Simulation summary

formula & system & method & remark & core-level W 4f7/2 binding energy (from the Fermi level, calibrated to one measured line) [eV] & core-level W 4f7/2 binding-energy shift (relative to the substrate's own line) [eV] & initial-state part of the W 4f7/2 shift (relative to the substrate's own line) [eV] & final-state (screening) part of the W 4f7/2 shift (relative to the substrate's own line) [eV] \\
\hline
clean (110) surface of tungsten & surface W atom (bonded to 10 W, and to Cl and Hf of the adsorbate; level with the adsorbate-free surface's top heavy atom) beside reacted HfCp2Cl2 (split into C10H9ClHf (on W), H (on W) and Cl (on W)), coverage 0.88 per nm² & r2SCAN ΔSCF on r2SCAN+rVV10 geometries & its lab check passed, but had no case like this; other products may be lower & 31.21 & -0.18 & -0.05 & -0.13 \\